EuHo2S4 in Pnma, orthorhombic; DFT-r2SCAN (remark: 4f levels left out); calculated least direct gap: 0.18 eV
C15H16O2S2 in P-1, triclinic; DFT-HSE06; calculated least direct gap: 4.19 eV; calculated band gap with spin-orbit coupling: 4.13 eV
TlCrBr4 in C2/c, monoclinic; DFT-HSE06; calculated least direct gap: 2.27 eV; calculated band gap with spin-orbit coupling: 2.23 eV
K3SrF7 in Cm, monoclinic; DFT-r2SCAN; calculated least direct gap: 0.86 eV
AsN2H6 in P-1, triclinic; DFT-HSE06; calculated least direct gap: 0.61 eV; calculated band gap with spin-orbit coupling: 0.60 eV
NaSbBr2F4 in P42/m; DFT-r2SCAN; calculated least direct gap: 3.24 eV; calculated band gap with spin-orbit coupling: 2.97 eV
C8H15B9O2Ru in P2_1, monoclinic; DFT-HSE06; calculated least direct gap: 4.24 eV; calculated band gap with spin-orbit coupling: 4.23 eV
Ca2MnGaO5 in Pnma; DFT-HSE06; calculated least direct gap: 0.75 eV